DFT results

* Ta2WAu3 (P4/mmm): DFT-r2SCAN formation energy -0.08 eV/atom
* YSc2Zr (R-3m): DFT-PBEsol formation energy 0.06 eV/atom
* Na2N (Immm): rev-vdW-DF2 formation energy -0.02 eV/atom
* BaSn3S4 (Pm, monoclinic): r2SCAN+rVV10 formation energy -0.99 eV/atom
* NbIr2B2 (Imm2): DFT-r2SCAN formation energy -0.50 eV/atom
* zirconium triiodide (Pmmn, orthorhombic): r2SCAN+rVV10 formation energy -1.11 eV/atom; vs experiment: ZrI3 (phase not stated): formation enthalpy -397.48 kJ/mol, or -1.0299 eV/atom (298 K)
* BeGaB (F-43m, cubic): DFT-r2SCAN formation energy 0.15 eV/atom
* ZnAl3ZrN5 (R3m, rhombohedral): DFT-r2SCAN formation energy -1.40 eV/atom
* BaZrPo3 (Pnma, orthorhombic): r2SCAN+rVV10 formation energy -1.17 eV/atom
* FeTeSe (Pmn21, orthorhombic): r2SCAN+rVV10 formation energy -0.20 eV/atom
* ZnBe2Te3 (Cmc21, orthorhombic): r2SCAN+rVV10 formation energy -0.48 eV/atom
* In7GeO12 (R-3, rhombohedral): DFT-r2SCAN formation energy -1.77 eV/atom
* LiMoRuIn (F-43m): r2SCAN+rVV10 formation energy -0.06 eV/atom
* lead lutetium tantalate (R3, rhombohedral): DFT-HSE06 formation energy -2.40 eV/atom
* MgTiTaCuAl4 (Pmm2): DFT-r2SCAN formation energy -0.26 eV/atom
* NaP3 (C2221, orthorhombic): DFT-r2SCAN formation energy -0.26 eV/atom